DFT results

Calculations on orthorhombic rhodium silicide with hybrid DFT (HSE06) (remark: not checked against measurements) yield a total Fermi surface area, summed over both spins of 9.21 Å⁻², a ⟨v_F⟩ of 4.67 ×10⁵ m/s and a Fermi-level DOS per atom of 0.181 states/(eV atom).
Calculations on Re₃N (space group No. 187) with DFT (PBEsol) (remark: not checked against measurements) yield a total Fermi surface area, summed over both spins of 36.6 Å⁻², a ⟨v_F⟩ of 6.61 ×10⁵ m/s and a Fermi-level DOS per atom of 0.426 states/(eV atom).
With DFT (r2SCAN), we obtain for Ni₂NbAl (space group No. 225) (remark: not checked against measurements; the lattice has imaginary phonons at 295 K in one or more functionals) a total Fermi surface area, summed over both spins of 24.3 Å⁻², a ⟨v_F⟩ of 3.89 ×10⁵ m/s and a Fermi-level DOS per atom of 0.535 states/(eV atom).
Calculations on Ni₃Sn (space group No. 194) with hybrid DFT (HSE06) (remark: not checked against measurements; this method has a lower state, which isn't used) yield a total Fermi surface area, summed over both spins of 25.0 Å⁻², a ⟨v_F⟩ of 6.20 ×10⁵ m/s and a Fermi-level DOS per atom of 0.358 states/(eV atom).
With DFT (PBEsol), we obtain for LiPdIn2 (space group Fm-3m) (remark: not checked against measurements) a total Fermi surface area, summed over both spins of 25.3 Å⁻², a ⟨v_F⟩ of 11.6 ×10⁵ m/s and a Fermi-level DOS per atom of 0.282 states/(eV atom).
Calculations on Pt₅AgSi (space group No. 123) with DFT (PBEsol) (remark: not checked against measurements) yield a total Fermi surface area, summed over both spins of 37.7 Å⁻², a ⟨v_F⟩ of 5.84 ×10⁵ m/s and a Fermi-level DOS per atom of 0.761 states/(eV atom).
Calculations on RuSb (space group No. 62) with TASK (remark: not checked against measurements) yield a total Fermi surface area, summed over both spins of 24.9 Å⁻², a ⟨v_F⟩ of 3.89 ×10⁵ m/s and a Fermi-level DOS per atom of 0.942 states/(eV atom).
Calculations on LiPd₂Sn (space group No. 225) with RPBE (remark: not checked against measurements; the lattice has imaginary phonons at 295 K in one or more functionals) yield a total Fermi surface area, summed over both spins of 35.4 Å⁻², a ⟨v_F⟩ of 8.92 ×10⁵ m/s and a Fermi-level DOS per atom of 0.414 states/(eV atom).